Calculated properties

An O atom (bonded to 1 In and 3 Ga; 3.57 Å from the defect) at interstitial H (charge -1; as H on metal; nearest metals In at 1.7 Å, Zn at 3.0 Å, Ga at 3.2 Å, Zn at 3.4 Å and Zn at 3.5 Å) in non-crystalline InGaZnO₄ formed by cooling at 270 kelvin per picosecond was studied in DFT-r2SCAN (remark: such values missed their lab check; a learned potential made the glass; usually not the lowest form at this charge), where its ¹⁷O quadrupole coupling constant (C_Q) equals 2.39 MHz and its electric field gradient asymmetry parameter equals 0.43.